Computed values

CdHg5S2Se4 in #1
functional: B3PW91
remark: doubtful: it includes the strain energy of another functional's geometry
energy of mixing from Cd3SSe2 and Hg3SSe2 in the Cc structure: 3.507 meV/atom

Cd3Hg3S2Se4 in #1
functional: DFT-r2SCAN
energy of mixing from Cd3SSe2 and Hg3SSe2 in the Cc structure: 0.897 meV/atom